Formula, System, Functional, Remark, Result
"free-standing HfO2 slab (parent phase: polar orthorhombic Pca21, orientation: (111), cation layers: 10)", "polar along c, added OH⁻/H⁺ ion pairs at 1 per 45 Å² cell, anion on the positive face and cation on the negative", r²SCAN+rVV10, not checked against measurements, "layer-averaged cation Bader charge (cation layer 7, numbered from the positive face of the polarisation) 2.66 e; layer-averaged cation Bader charge (cation layer 8, numbered from the positive face of the polarisation) 2.66 e; layer-averaged cation Bader charge (cation layer 9, numbered from the positive face of the polarisation) 2.67 e; layer-averaged cation Bader charge (cation layer 10, numbered from the positive face of the polarisation) 2.64 e"
"freestanding Hf0.5Zr0.5O2 membrane with (100) faces and 8 cation layers, derived from the tetragonal P42/nmc polymorph", "orientation referred to a 3.6 × 3.6 × 5.2 Å cell, alternate Hf and Zr planes, 1 replacements of 3 O by 2 N on each surface per 37 Å² cell", r²SCAN+rVV10, not checked against measurements; it may have no barrier to the lower form; only metastable, cation Bader charge averaged over cation layer 7 (layer 1 at the face with the higher vacuum level) 2.59 e; cation Bader charge averaged over cation layer 8 (layer 1 at the face with the higher vacuum level) 2.44 e